{"compound": "RbZrS2F", "space_group": "P21/m", "method": "HSE06", "computed bandgap [eV]": 2.62}